We ran HSE06 on r2SCAN geometries on a Ga atom (bonded to 4 O at 1.82 to 1.87 Å) in a-InGaZnO4 (cooling rate 3 K/ps) (defect-free quenched configuration #5) (remark: such values missed their lab check; a learned potential made the glass) and found that its ⁷¹Ga C_Q is -10.5 MHz.